DFT results

With PBE0-D3(BJ)//ωB97X-D3(BJ), we obtain for the gas-phase ligand-exchange reaction PtCl₂(CO)₂ + Al(CH₃)₃ → Pt(CH₃)Cl(CO)₂ + Al(CH₃)₂Cl (remark: not checked against measurements) a 298 K activation enthalpy for the singlet channel measured from the separated-reactant asymptote of -8.3 kJ mol⁻¹.